Simulation summary

aqueous [NbOF(OH)2(H2O)2] (distorted octahedral, singlet) was studied in ωB97M-V/SMD//B3LYP-D4 with no outer waters, where its ε_HOMO equals -11.122 eV, its LUMO level (possibly a diffuse orbital) equals 0.624 eV, its ΔG_solv (implicit solvent) equals -148.2 kJ/mol and its dipole moment equals 12.32 D.
Within ωB97M-V/SMD//B3LYP-D4 with no outer waters, aqueous [Ba(OH)2(H2O)5] (distorted capped trigonal prismatic, singlet) is found to have an ε_HOMO of -9.891 eV, a LUMO level (possibly a diffuse orbital) of 0.359 eV, a ΔG_solv (implicit solvent) of -173.8 kJ/mol and a dipole moment of 13.28 D.
Within ωB97M-V/SMD//B3LYP-D4 with no outer waters, aqueous [MoCl3(OH)2(H2O)]⁻ (octahedral, triplet) is found to have an ε_HOMO of -8.509 eV, a LUMO level (possibly a diffuse orbital) of -0.253 eV, a ΔG_solv (implicit solvent) of -251.8 kJ/mol and a dipole moment about the center of mass of 5.64 D.
aqueous [In(HO2)3(H2O)3] (octahedral, singlet, ligand bound by 3 O, protonated at O ×3; ligand, in any protonation state: peroxide) was studied in ωB97M-V/SMD//B3LYP-D4 with no outer waters, where its ε_HOMO equals -9.270 eV, its LUMO level (possibly a diffuse orbital) equals 0.376 eV, its ΔG_solv (implicit solvent) equals -202.8 kJ/mol and its dipole moment equals 10.91 D.
Within ωB97M-V/SMD//B3LYP-D4 with no outer waters, aqueous [Ru(HO2)(OH)4(H2O)]⁻ (octahedral, triplet, ligand bound by 1 O, protonated at O; ligand, in any protonation state: peroxide) is found to have an ε_HOMO of -8.838 eV, a LUMO level (possibly a diffuse orbital) of -0.369 eV, a ΔG_solv (implicit solvent) of -349.2 kJ/mol and a dipole moment about the center of mass of 9.00 D.
the [In(C3H4N2)(OH)(H2O)4]2+ cation in aqueous media (octahedral, singlet, ligand bound by 1 ring N, protonated at ring N; ligand, in any protonation state: imidazole) was studied in ωB97M-V/SMD//B3LYP-D4 with no outer waters, where its ε_HOMO equals -9.609 eV, its LUMO level (possibly a diffuse orbital) equals 0.094 eV, its ΔG_solv (implicit solvent) equals -867.2 kJ/mol and its dipole moment about the center of mass equals 7.00 D.
aqueous-phase [Hf(H3SiO4)(OH)3(H2O)2] (distorted octahedral, singlet, ligand bound by 1 O, protonated at O ×3; ligand, in any protonation state: silicate) was studied in ωB97M-V/SMD//B3LYP-D4 with no outer waters, where its ε_HOMO equals -10.729 eV, its LUMO level (possibly a diffuse orbital) equals 0.516 eV, its ΔG_solv (implicit solvent) equals -195.3 kJ/mol and its dipole moment equals 15.29 D.
Within ωB97M-V/SMD//B3LYP-D4 with no outer waters, [Pd(OH)(H2O)3]+ in water (square-planar geometry, singlet state) is found to have an ε_HOMO of -9.910 eV, a LUMO level (possibly a diffuse orbital) of -0.256 eV, a ΔG_solv (implicit solvent) of -346.9 kJ/mol and a dipole moment about the center of mass of 6.97 D.
[Ru(C6H5O7)(OH)(H2O)2]⁻ dissolved in water (octahedral, doublet, ligand bound by 1 alcohol O and 2 carboxyl O, protonated at carboxyl O; ligand, in any protonation state: citrate) was studied in ωB97M-V/SMD//B3LYP-D4 with no outer waters, where its ε_HOMO equals -8.427 eV, its LUMO level (possibly a diffuse orbital) equals 0.094 eV, its ΔG_solv (implicit solvent) equals -361.5 kJ/mol and its dipole moment about the center of mass equals 15.68 D.
Within ωB97M-V/SMD//B3LYP-D4 with no outer waters, [VO2(C6H5O2)(OH)]⁻ dissolved in water (tetrahedral, singlet, ligand bound by 1 phenolic O, protonated at phenolic O; ligand, in any protonation state: catecholate) is found to have an ε_HOMO of -8.162 eV, a LUMO level (possibly a diffuse orbital) of 0.602 eV, a ΔG_solv (implicit solvent) of -248.8 kJ/mol and a dipole moment about the center of mass of 8.44 D.
[Pt(OH)4]²⁻(aq) (square-planar geometry, singlet state) was studied in ωB97M-V/SMD//B3LYP-D4 with no outer waters, where its ε_HOMO equals -7.567 eV, its LUMO level (possibly a diffuse orbital) equals 1.099 eV, its ΔG_solv (implicit solvent) equals -948.4 kJ/mol and its dipole moment about the center of mass equals 0.08 D.
Within ωB97M-V/SMD//B3LYP-D4 with no outer waters, [Ga(H3SiO4)(OH)(H2O)4]+ in water (octahedral, singlet, ligand bound by 1 O, protonated at O ×3; ligand, in any protonation state: silicate) is found to have an ε_HOMO of -10.896 eV, a LUMO level (possibly a diffuse orbital) of 0.316 eV, a ΔG_solv (implicit solvent) of -344.9 kJ/mol and a dipole moment about the center of mass of 7.80 D.
[GeF4(OH)2]²⁻(aq) (singlet octahedral complex) was studied in ωB97M-V/SMD//B3LYP-D4 with no outer waters, where its ε_HOMO equals -10.311 eV, its LUMO level (possibly a diffuse orbital) equals 0.906 eV, its ΔG_solv (implicit solvent) equals -902.8 kJ/mol and its dipole moment about the center of mass equals 3.77 D.
Within ωB97M-V/SMD//B3LYP-D4 with no outer waters, [GeCl3(OH)2]⁻ dissolved in water (TBP geometry, singlet) is found to have an ε_HOMO of -10.125 eV, a LUMO level (possibly a diffuse orbital) of 0.337 eV, a ΔG_solv (implicit solvent) of -205.6 kJ/mol and a dipole moment about the center of mass of 1.99 D.
[NbOF2(OH)2(H2O)]⁻ dissolved in water (distorted octahedral coordination, spin singlet) was studied in ωB97M-V/SMD//B3LYP-D4 with no outer waters, where its ε_HOMO equals -10.596 eV, its LUMO level (possibly a diffuse orbital) equals 0.787 eV, its ΔG_solv (implicit solvent) equals -312.4 kJ/mol and its dipole moment about the center of mass equals 6.46 D.
[Hf(HO2)(O2)(OH)3(H2O)]²⁻(aq) (distorted pentagonal bipyramidal, singlet, ligand bound by 3 O, protonated at O; ligand, in any protonation state: peroxide) was studied in ωB97M-V/SMD//B3LYP-D4 with no outer waters, where its ε_HOMO equals -8.416 eV, its LUMO level (possibly a diffuse orbital) equals 0.911 eV, its ΔG_solv (implicit solvent) equals -933.1 kJ/mol and its dipole moment about the center of mass equals 11.68 D.